Simulation summary

## monoclinic Ge₅Si₉ (Cm, monoclinic), under +1.2% shear between [001] and [010]
PET-MAD-S 1.6 (machine-learned potential) results
strain energy: 0.699 meV/atom
shearing stress (τ): 0.768 GPa